PBE+D3(BJ) predicts that Ti$_5$S$_7$Se$_3$ (P3m1, no. 156) has a ΔE$_f$ of -1.34 eV/atom.